| Formula | System | Functional | Remark | Zn 1s XPS binding energy shift (initial-state approximation) referenced to the mean of all Zn sites in the defect-free film [eV] | Initial-state contribution to the Zn 1s binding energy shift, referenced to the same atom with no defect present [eV] |
|---|---|---|---|---|---|
| am-InGaZnO$_4$ | Zn atom (bonded to 4 O; 3.91 Å from the defect) at an O vacancy holding two H (charge 0; as two H on metals; the missing O was bonded to 1 Ga and 3 Zn; nearest metals Zn at 1.7 Å, Zn at 1.9 Å, Zn at 2.5 Å, Ga at 3.1 Å and In at 3.4 Å) | DFT-r2SCAN | not checked against measurements; a learned potential made the glass; with the core hole its sign may differ | -0.49 | -0.18 |